## Li4OBr2 (space group I4/mmm)
GGA-PBEsol results
remark: without LO-TO splitting
highest-frequency Γ mode without LO–TO splitting: 512 1/cm

## hcp Ag, biaxial ε∥ = -2%, (11-20) plane
GFN1-xTB (tight binding) results
remark: without LO-TO splitting
highest-frequency Γ mode without LO–TO splitting: 175 1/cm

## AlB2P3 (space group P3m1, trigonal), +1.5% uniaxial deformation along [0001]
GGA-PBEsol results
remark: without LO-TO splitting
highest-frequency Γ mode without LO–TO splitting: 731 1/cm

## Rb2HfCl6 (space group R-3, rhombohedral)
GGA-PBEsol results
remark: without LO-TO splitting
highest-frequency Γ mode without LO–TO splitting: 329 1/cm

## CdBe3S3Se (space group Pmm2, orthorhombic), -3% uniaxial deformation along [100]
LDA results
remark: without LO-TO splitting
highest-frequency Γ mode without LO–TO splitting: 638 1/cm

## Hf6PtAl2 (space group P-62m, hexagonal)
r²SCAN results
remark: without LO-TO splitting
highest-frequency Γ mode without LO–TO splitting: 318 1/cm

## Rb3SbTe3 (space group R3m)
MACE-MPA-0 (machine-learned potential) results
remark: without LO-TO splitting
highest-frequency Γ mode without LO–TO splitting: 151 1/cm

## CdZn2S3 (space group P3m1), at 1.5 GPa
r²SCAN results
remark: without LO-TO splitting
highest-frequency Γ mode without LO–TO splitting: 350 1/cm

## RbNa2AgO2 (space group Pnnm, orthorhombic), lattice fixed to that of RbNa2AuO2
HSE06 results
remark: without LO-TO splitting
highest-frequency Γ mode without LO–TO splitting: 564 1/cm

## TiAl (space group P4/mmm, tetragonal), lattice fixed to that of MnAl
r²SCAN results
remark: without LO-TO splitting
highest-frequency Γ mode without LO–TO splitting: 401 1/cm

## BVO4 (space group I4_1/amd, tetragonal)
PET-OMAD-S (machine-learned potential) results
remark: without LO-TO splitting
highest-frequency Γ mode without LO–TO splitting: 1010 1/cm

## NbRh2Hg (space group I4/mmm, tetragonal), biaxial ε∥ = +2%, (001) plane
HSE12 results
remark: without LO-TO splitting
highest-frequency Γ mode without LO–TO splitting: 185 1/cm